Simulation summary

Crystal & Symmetry & expt. & Method & Remark & Result \\
\hline
TiSn9O20 & C2/m & - & DFT (r2SCAN) & - & aa component of the lattice thermal conductivity tensor at 300 K (BTE with r2SCAN force constants) 26.13 W/m·K; κ$_{L}$ along b at 300 K (r2SCAN, phonon BTE) 23.40 W/m·K; r2SCAN BTE lattice thermal conductivity along c at 300 K 21.70 W/m·K; mean free path above which phonons carry half of the heat at 300 K (Boltzmann transport, r²SCAN) 73.7 nm; isotropic average of the lattice thermal conductivity tensor at 300 K without isotopic disorder (phonon Boltzmann equation, r2SCAN meta-GGA) 24.54 W/m·K; four-phonon contribution to the total scattering rate of heat-carrying phonons at 300 K (BTE, r2SCAN) 3.6 % \\
InMg$_{2}$N$_{4}$Sb & #31 & - & DFT (r2SCAN) & - & aa component of the lattice thermal conductivity tensor at 300 K (BTE with r2SCAN force constants) 61.15 W/m·K; κ$_{L}$ along b at 300 K (r2SCAN, phonon BTE) 37.26 W/m·K; r2SCAN BTE lattice thermal conductivity along c at 300 K 48.06 W/m·K; mean free path above which phonons carry half of the heat at 300 K (Boltzmann transport, r²SCAN) 291.0 nm; isotropic average of the lattice thermal conductivity tensor at 300 K without isotopic disorder (phonon Boltzmann equation, r2SCAN meta-GGA) 50.13 W/m·K; four-phonon contribution to the total scattering rate of heat-carrying phonons at 300 K (BTE, r2SCAN) 3.4 % \\
BeCd$_{3}$O$_{4}$ & #121 & - & DFT (r2SCAN) & - & aa component of the lattice thermal conductivity tensor at 300 K (BTE with r2SCAN force constants) 7.08 W/m·K; κ$_{L}$ along b at 300 K (r2SCAN, phonon BTE) 7.08 W/m·K; r2SCAN BTE lattice thermal conductivity along c at 300 K 5.23 W/m·K; mean free path above which phonons carry half of the heat at 300 K (Boltzmann transport, r²SCAN) 41.0 nm; isotropic average of the lattice thermal conductivity tensor at 300 K without isotopic disorder (phonon Boltzmann equation, r2SCAN meta-GGA) 6.57 W/m·K; four-phonon contribution to the total scattering rate of heat-carrying phonons at 300 K (BTE, r2SCAN) 9.7 % \\
Cu$_{2}$S & #96 & Cu2S (phase not stated): thermal conductivity 0.00418 W/(cm K) (293.2 K, electrical conductivity 370 S/cm) & r2SCAN+rVV10 & - & aa component of the lattice thermal conductivity tensor at 300 K (BTE with r2SCAN force constants) 1.32 W/m·K; κ$_{L}$ along b at 300 K (r2SCAN, phonon BTE) 1.32 W/m·K; r2SCAN BTE lattice thermal conductivity along c at 300 K 1.01 W/m·K; mean free path above which phonons carry half of the heat at 300 K (Boltzmann transport, r²SCAN) 13.3 nm; isotropic average of the lattice thermal conductivity tensor at 300 K without isotopic disorder (phonon Boltzmann equation, r2SCAN meta-GGA) 1.22 W/m·K; four-phonon contribution to the total scattering rate of heat-carrying phonons at 300 K (BTE, r2SCAN) 15.3 % \\
Ca$_{2}$O$_{4}$Pt & #65 & - & DFT (r2SCAN) & - & aa component of the lattice thermal conductivity tensor at 300 K (BTE with r2SCAN force constants) 14.25 W/m·K; κ$_{L}$ along b at 300 K (r2SCAN, phonon BTE) 12.87 W/m·K; r2SCAN BTE lattice thermal conductivity along c at 300 K 42.84 W/m·K; mean free path above which phonons carry half of the heat at 300 K (Boltzmann transport, r²SCAN) 54.8 nm; isotropic average of the lattice thermal conductivity tensor at 300 K without isotopic disorder (phonon Boltzmann equation, r2SCAN meta-GGA) 23.67 W/m·K; four-phonon contribution to the total scattering rate of heat-carrying phonons at 300 K (BTE, r2SCAN) 5.0 % \\
Al$_{2}$CNOSc & #166 & - & DFT (r2SCAN) & - & aa component of the lattice thermal conductivity tensor at 300 K (BTE with r2SCAN force constants) 32.46 W/m·K; κ$_{L}$ along b at 300 K (r2SCAN, phonon BTE) 32.46 W/m·K; r2SCAN BTE lattice thermal conductivity along c at 300 K 21.40 W/m·K; mean free path above which phonons carry half of the heat at 300 K (Boltzmann transport, r²SCAN) 96.2 nm; isotropic average of the lattice thermal conductivity tensor at 300 K without isotopic disorder (phonon Boltzmann equation, r2SCAN meta-GGA) 28.79 W/m·K; four-phonon contribution to the total scattering rate of heat-carrying phonons at 300 K (BTE, r2SCAN) 3.8 % \\
O$_{6}$Sn$_{2}$Ti & #136 & - & DFT (r2SCAN) & - & aa component of the lattice thermal conductivity tensor at 300 K (BTE with r2SCAN force constants) 17.65 W/m·K; κ$_{L}$ along b at 300 K (r2SCAN, phonon BTE) 17.65 W/m·K; r2SCAN BTE lattice thermal conductivity along c at 300 K 21.08 W/m·K; mean free path above which phonons carry half of the heat at 300 K (Boltzmann transport, r²SCAN) 63.0 nm; isotropic average of the lattice thermal conductivity tensor at 300 K without isotopic disorder (phonon Boltzmann equation, r2SCAN meta-GGA) 19.26 W/m·K; four-phonon contribution to the total scattering rate of heat-carrying phonons at 300 K (BTE, r2SCAN) 3.5 % \\
orthorhombic AlO$_{3}$Sm & - & - & DFT (r2SCAN) & - & aa component of the lattice thermal conductivity tensor at 300 K (BTE with r2SCAN force constants) 8.46 W/m·K; κ$_{L}$ along b at 300 K (r2SCAN, phonon BTE) 7.61 W/m·K; r2SCAN BTE lattice thermal conductivity along c at 300 K 9.84 W/m·K; mean free path above which phonons carry half of the heat at 300 K (Boltzmann transport, r²SCAN) 57.2 nm; isotropic average of the lattice thermal conductivity tensor at 300 K without isotopic disorder (phonon Boltzmann equation, r2SCAN meta-GGA) 8.75 W/m·K; four-phonon contribution to the total scattering rate of heat-carrying phonons at 300 K (BTE, r2SCAN) 6.2 % \\
gahnite (Al$_{2}$O$_{4}$Zn) & - & thermal conductivity 27.3 W/(m K) (ceramic, 97.0% dense, xenon flash) & DFT (r2SCAN) & - & aa component of the lattice thermal conductivity tensor at 300 K (BTE with r2SCAN force constants) 29.18 W/m·K; κ$_{L}$ along b at 300 K (r2SCAN, phonon BTE) 29.18 W/m·K; r2SCAN BTE lattice thermal conductivity along c at 300 K 29.18 W/m·K; mean free path above which phonons carry half of the heat at 300 K (Boltzmann transport, r²SCAN) 108.7 nm; isotropic average of the lattice thermal conductivity tensor at 300 K without isotopic disorder (phonon Boltzmann equation, r2SCAN meta-GGA) 30.03 W/m·K; four-phonon contribution to the total scattering rate of heat-carrying phonons at 300 K (BTE, r2SCAN) 2.8 % \\
CdCsHoTe$_{3}$ & #63 & - & r2SCAN+rVV10 & - & aa component of the lattice thermal conductivity tensor at 300 K (BTE with r2SCAN force constants) 1.61 W/m·K; κ$_{L}$ along b at 300 K (r2SCAN, phonon BTE) 0.46 W/m·K; r2SCAN BTE lattice thermal conductivity along c at 300 K 1.16 W/m·K; mean free path above which phonons carry half of the heat at 300 K (Boltzmann transport, r²SCAN) 15.8 nm; isotropic average of the lattice thermal conductivity tensor at 300 K without isotopic disorder (phonon Boltzmann equation, r2SCAN meta-GGA) 1.08 W/m·K; four-phonon contribution to the total scattering rate of heat-carrying phonons at 300 K (BTE, r2SCAN) 12.8 % \\
LaO$_{6}$SbSn & #149 & - & DFT (r2SCAN) & - & aa component of the lattice thermal conductivity tensor at 300 K (BTE with r2SCAN force constants) 9.41 W/m·K; κ$_{L}$ along b at 300 K (r2SCAN, phonon BTE) 9.41 W/m·K; r2SCAN BTE lattice thermal conductivity along c at 300 K 6.38 W/m·K; mean free path above which phonons carry half of the heat at 300 K (Boltzmann transport, r²SCAN) 31.6 nm; isotropic average of the lattice thermal conductivity tensor at 300 K without isotopic disorder (phonon Boltzmann equation, r2SCAN meta-GGA) 8.46 W/m·K; four-phonon contribution to the total scattering rate of heat-carrying phonons at 300 K (BTE, r2SCAN) 3.9 % \\
MnO$_{6}$Ti$_{2}$Zn & #146 & - & DFT (r2SCAN) & without scattering by spins & aa component of the lattice thermal conductivity tensor at 300 K (BTE with r2SCAN force constants) 6.25 W/m·K; κ$_{L}$ along b at 300 K (r2SCAN, phonon BTE) 6.25 W/m·K; r2SCAN BTE lattice thermal conductivity along c at 300 K 5.18 W/m·K; isotropic average of the lattice thermal conductivity tensor at 300 K without isotopic disorder (phonon Boltzmann equation, r2SCAN meta-GGA) 5.93 W/m·K; max. principal κ$_{L}$ (300 K, BTE, r2SCAN) 6.25 W/m·K \\
MgO & - & thermal conductivity 38 W/(m K) (polycrystal, 311 K, spectroscopically pure), thermal conductivity 37 W/(m K) (ceramic, 300 K) & DFT (r2SCAN) & - & aa component of the lattice thermal conductivity tensor at 300 K (BTE with r2SCAN force constants) 58.15 W/m·K; κ$_{L}$ along b at 300 K (r2SCAN, phonon BTE) 58.15 W/m·K; r2SCAN BTE lattice thermal conductivity along c at 300 K 58.15 W/m·K; mean free path above which phonons carry half of the heat at 300 K (Boltzmann transport, r²SCAN) 43.2 nm; isotropic average of the lattice thermal conductivity tensor at 300 K without isotopic disorder (phonon Boltzmann equation, r2SCAN meta-GGA) 66.31 W/m·K; four-phonon contribution to the total scattering rate of heat-carrying phonons at 300 K (BTE, r2SCAN) 10.2 % \\
Cu$_{2}$MgS$_{4}$Si & #31 & - & r2SCAN+rVV10 & - & aa component of the lattice thermal conductivity tensor at 300 K (BTE with r2SCAN force constants) 5.55 W/m·K; κ$_{L}$ along b at 300 K (r2SCAN, phonon BTE) 4.22 W/m·K; r2SCAN BTE lattice thermal conductivity along c at 300 K 5.15 W/m·K; mean free path above which phonons carry half of the heat at 300 K (Boltzmann transport, r²SCAN) 137.3 nm; isotropic average of the lattice thermal conductivity tensor at 300 K without isotopic disorder (phonon Boltzmann equation, r2SCAN meta-GGA) 5.01 W/m·K; four-phonon contribution to the total scattering rate of heat-carrying phonons at 300 K (BTE, r2SCAN) 12.0 % \\
Ag$_{2}$S$_{3}$SnTeZn & #8 & - & DFT (r2SCAN) & - & aa component of the lattice thermal conductivity tensor at 300 K (BTE with r2SCAN force constants) 0.93 W/m·K; κ$_{L}$ along b at 300 K (r2SCAN, phonon BTE) 1.12 W/m·K; r2SCAN BTE lattice thermal conductivity along c at 300 K 0.80 W/m·K; mean free path above which phonons carry half of the heat at 300 K (Boltzmann transport, r²SCAN) 7.9 nm; isotropic average of the lattice thermal conductivity tensor at 300 K without isotopic disorder (phonon Boltzmann equation, r2SCAN meta-GGA) 0.92 W/m·K; four-phonon contribution to the total scattering rate of heat-carrying phonons at 300 K (r2SCAN) 28.7 % \\
Cu$_{6}$Fe$_{2}$Pb$_{3}$S$_{12}$Zn & #82 & - & DFT (r2SCAN) & without scattering by electrons or spins; metallic, and in good metals electrons carry most of the heat; the lattice part leaves out scattering by electrons, so may be too high & aa component of the lattice thermal conductivity tensor at 300 K (BTE with r2SCAN force constants) 2.77 W/m·K; κ$_{L}$ along b at 300 K (r2SCAN, phonon BTE) 2.77 W/m·K; r2SCAN BTE lattice thermal conductivity along c at 300 K 1.82 W/m·K; isotropic average of the lattice thermal conductivity tensor at 300 K without isotopic disorder (phonon Boltzmann equation, r2SCAN meta-GGA) 2.46 W/m·K; max. principal κ$_{L}$ (300 K, BTE, r2SCAN) 2.77 W/m·K \\